First-principles data

DFT (r2SCAN) gives NaLuSiO4 (Pnma) (at 300 K) a third-order force as a percentage of the second-order force for classical thermal displacements of 14, a percentage of the inverse lifetime of heat-carrying phonons due to four-phonon collisions of 4 and a percentage contribution of tunneling to thermal conductivity of 4.

DFT (r2SCAN) predicts that Al2GeS (I-42d) (at 300 K) has a third-order force as a percentage of the second-order force for classical thermal displacements of 18, a percentage of the inverse lifetime of heat-carrying phonons due to four-phonon collisions of 7 and a percentage contribution of tunneling to thermal conductivity of 1.

r²SCAN+U gives silver nickel gold oxide (AgNiAuO4) (Imma) (300 K) a third-order force as a percentage of the second-order force for classical thermal displacements of 18, a percentage of the inverse lifetime of heat-carrying phonons due to four-phonon collisions of 5 and a percentage contribution of tunneling to thermal conductivity of 16.

DFT (r2SCAN) predicts that hafnium titanium oxide (Hf3TiO8) (P-1) (600 K) has a third-order force as a percentage of the second-order force for classical thermal displacements of 17, a percentage of the inverse lifetime of heat-carrying phonons due to four-phonon collisions of 14 and a percentage contribution of tunneling to thermal conductivity of 34.